Calculated properties

[r2SCAN ΔSCF] monoclinic O2Zr, Nb substituting for Zr next to Ga substituting for Zr (Nb_Zr–Ga_Zr), charge 0, atom: Nb with 7 O at 1.93 to 2.33 Å, part of the defect (remark: such values missed their lab check, which had only other elements): Nb 3d binding energy minus that of niobium substituting for zirconium in charge state +1 = -0.39 eV, Nb 3d BE shift due to initial-state effects, relative to the Nb-on-Zr defect at q = +1 = -0.41 eV, final-state screening term in ΔEB(Nb 3d) relative to Nb_Zr(q = +1) = 0.02 eV